{"compound": "InAlN2", "space_group": "Cm", "method": "PBE", "density [g cm⁻³]": 5.375, "average nearest-neighbor distance ⟨dNN⟩ [angstrom]": 1.969, "cell parameter a [angstrom]": 12.41, "unit-cell edge length b [angstrom]": 3.325, "unit-cell parameter c [angstrom]": 7.885, "cell angle beta (conventional cell) [deg]": 104.8}